compound  symmetry  case  theory  remark  formation energy [eV]
HfTi2N3  P-3m1  neutral point defect v_N (next to 6 Ti), 24-atom cell, μ_i = μ_i(pure element)  PET-OMat-S (machine-learned potential)  -  2.84
LiCuIn2Te4  I-4  neutral point defect v_Li, biaxially strained by +2% in the (001) plane, supercell of 32 atoms, pure-element chemical potentials  PET-MAD-S 1.6 (machine-learned potential)  -  2.13
Al3V3C4O4  Pm  neutral point defect Va_O (next to 3 V), 28-atom cell, μ_i = μ_i(pure element)  optB88-vdW  doubtful: it includes the strain energy of another functional's geometry  5.17
ZrSnS4  Pc  neutral Sn-on-Zr antisite, 24-atom cell, from the pure elements  r²SCAN  -  4.76
SnSb2Te4  -  neutral Sn vacancy in a sheet, 28-atom cell, from the pure elements  PET-OMat-S (machine-learned potential)  -  0.81
GeSi2O6  C2  neutral Si vacancy, 36-atom cell, from the pure elements  GGA-PBE  doubtful: it includes the strain energy of another functional's geometry  15.54
CdHg3Zn2Te6  P1  neutral point defect Hg_Zn (site 2 of 2), 24-atom cell, μ_i = μ_i(pure element)  PET-OMat-S+D3(BJ) (machine-learned potential)  -  0.58
InAlBN3  Cm  neutral point defect v_B (next to 3 N), 36-atom cell, μ_i = μ_i(pure element)  GGA-PBEsol  -  5.69
ordered Si2.5Ge0.5C2  Cm  neutral point defect v_Si (next to 2 C), 30-atom cell, μ_i = μ_i(pure element)  GGA-PBEsol  doubtful: it includes the strain energy of another functional's geometry  1.12
Cd4HgSe2Te3  Imm2  neutral point defect Hg_Cd (site 2 of 4), 30-atom cell, μ_i = μ_i(pure element)  LAK  doubtful: it includes the strain energy of another functional's geometry  1.39
Al6As2PSb3  P31m  neutral point defect v_As, 36-atom cell, μ_i = μ_i(pure element)  LAK  doubtful: it includes the strain energy of another functional's geometry  3.87
MgTiCo6C2  P4/mmm  neutral point defect Ti_Co (site 1 of 3), 40-atom cell, μ_i = μ_i(pure element)  r²SCAN  doubtful: it includes the strain energy of another functional's geometry  0.86
HfPdSi  Pnma  neutral point defect v_Si, 24-atom cell, μ_i = μ_i(pure element)  GGA-PBE  -  3.20
TaNbCN  P3m1  neutral point defect N_i, 36-atom cell, μ_i = μ_i(pure element)  GGA-PBEsol  -  1.42
WMoS4  P-3m1  neutral W vacancy, 36-atom cell, from the pure elements  r2SCAN+rVV10  doubtful: it includes the strain energy of another functional's geometry  5.88
B11 ZrAg  P4/nmm  neutral point defect v_Zr, 32-atom supercell, Zr-rich conditions  PET-OMAD-S (machine-learned potential)  -  2.86
Hf2GeSiO8  I-4  neutral Si-on-Hf antisite (site 2 of 2), 24-atom cell, from the pure elements  revPBE  doubtful: it includes the strain energy of another functional's geometry  6.67
ordered GaP0.5As0.5  Pm  neutral point defect v_P (site 2 of 3), 24-atom cell, μ_i = μ_i(pure element)  r2SCAN+D3(BJ)-ATM  -  3.64
GeBi2Te4  -  neutral point defect Bi_Ge in a sheet, +1% in-plane biaxial strain, 28-atom supercell, referenced to the pure elements  GGA-PBEsol  -  -0.01
Na3As (sodium arsenide)  P6_3/mmc  neutral point defect Na_As, 24-atom supercell, Na-rich conditions  GGA-PBEsol  -  1.79
HfGeO4 (hafnium germanate)  I4_1/a  neutral point defect v_O, 24-atom cell, μ_i = μ_i(pure element)  GGA-PBEsol  doubtful  4.14
Nb6BiSb  Pm-3  neutral point defect Nb_Sb, 32-atom cell, μ_i = μ_i(pure element)  PET-OMAD-S (machine-learned potential)  -  1.36
WTaS4  P-6m2  neutral point defect v_W, 24-atom cell, μ_i = μ_i(pure element)  SevenNet-l3i5 (machine-learned potential)  doubtful: it includes the strain energy of another functional's geometry  4.26
O3-NaTiO2  R-3m  neutral Ti-on-Na antisite, 28-atom cell, from the pure elements  GGA-PBE  -  1.02